First-principles data

Crystal & System & Method & Remark & log10 of the site-normalized net reaction rate in s⁻¹ at 150 °C, with competing channels neglected & log10 of the site-normalized net reaction rate in s⁻¹ at 250 °C, with competing channels neglected & log10 of the site-normalized net reaction rate in s⁻¹ at 350 °C, with competing channels neglected \\
\hline
amorphous SiO₂ film surface with an areal OH density of 4.1/nm² & reaction O-H* + Ru(C6H6)(chd) → O-Ru(C6H6)(chd·H)* (Ru(C6H6)(chd) = (benzene)(1,3-cyclohexadiene)ruthenium) at a full inhibitor layer of acetic acid (bound by AcOH + OH* → C2H3O2* + H2O; 3.4 per nm²), 1.45 nm² surface unit cell, gas-phase pressure of 10 Pa & transition-state theory on r²SCAN+rVV10 & not checked against measurements; a spectator ligand has slipped on or left its metal; one patch of a glass that a learned potential made; the product can fall back, so it assumes a further step that takes 1 s; the slab has a lower form; with estimated vibrations & -24.2 & -21.8 & -20.7 \\